Computed values

compound  space group  method  remark  energy relative to the composition-weighted average of W2B3 and W2C3 in their Imm2 forms [meV per atom]
W2B2C  Imm2, #44  GGA-PBEsol  doubtful: the cell and its end members may not have kept one structure  208.8
W2BC2  Imm2, #44  N12  doubtful: the cell and its end members may not have kept one structure  4.721